Formula, Space group, System, Functional, Remark, Result
(100)-oriented FeYF6 surface, C2/m, 10.5 Å slab, HISS, -, VBM depth below vacuum 11.65 eV
(11-20)-oriented ordered In0.4Ga0.6As0.2Sb0.8 surface, R3m, 6.6 Å slab, DFT (r2SCAN), -, mean nearest-neighbor separation 2.624 angstrom; z_max − z_min of the slab's atomic positions 5.237 angstrom; shortest interatomic contact 2.414 angstrom
(100)-oriented VMoTiO6 surface, P42nm, 9.4 Å slab, DFT (r2SCAN), -, mean nearest-neighbor separation 1.846 angstrom; z_max − z_min of the slab's atomic positions 9.402 angstrom; shortest interatomic contact 1.727 angstrom
Zn7S3Se4, R3m, "P-for-Se substitution (site 2 of 4), substitution level 1/12", DFT (r2SCAN), "doubtful: the moment doesn't fit the electron count, so bands are partly filled on this k-mesh", net spin magnetization integrated over the cell 0.556 Bohr magnetons; largest local magnetic moment (spin contribution) 0.114 Bohr magnetons
(010)-oriented ordered InP0.25As0.75 surface, Cm, 4.3 Å slab, SevenNet-0 (machine-learned potential), -, γ_surf 0.38 J m⁻²
Cu5PdBaP2, P4/mmm, "Se-for-P substitution, substitution level 1/8", r2SCAN-L, -, N(E) within ~0.4 eV of E_F 0.368 states/eV per atom
HgMnTe2, R-3m, "Ga-for-Hg substitution, substitution level 1/7", SOGGA, -, N(E) within ~0.4 eV of E_F 0.503 states/eV per atom; spin polarization near E_F 5.24 %; net spin magnetization integrated over the cell 23.4 Bohr magnetons; largest local magnetic moment (spin contribution) 3.353 Bohr magnetons
ordered Hf0.5Zr0.25Ti0.25Se2, P2, "nanosheet, 1-layer slab", DFT (LDA), -, calculated minimum direct band gap 0.225 eV
(10-10)-oriented ThNF surface, R-3m, 4.6 Å slab, DFT (r2SCAN), -, mean nearest-neighbor separation 2.242 angstrom; z_max − z_min of the slab's atomic positions 3.821 angstrom; shortest interatomic contact 1.996 angstrom
(001)-oriented EuH2 surface, Pnma, 13.8 Å slab, DFT-PBEsol, -, largest local magnetic moment (spin contribution) 6.617 Bohr magnetons
In3PdZr12, P4/mmm, -, N12, -, N(E) within ~0.4 eV of E_F 1.063 states/eV per atom
AlNi5Se2, I4/mmm, "nanosheet, 1-layer slab", r2SCAN+rVV10, -, ΔH_f -0.38 eV atom⁻¹